Calculated properties

Q: What does r2SCAN+rVV10 give for a surface O atom (bonded to Ir, and to W of the adsorbate; 0.8 Å above the adsorbate-free surface's top heavy atom) beside intact adsorbed WCl5 on p(2×2)-O/Ir(111) (0.25 ML, fcc hollow) (surface coverage 0.98 nm⁻²) (remark: a bond of the surface opens)?
A: The bond distance R(O–Ir) is 1.99 Å and the O–W bond length to the adsorbate is 1.76 Å.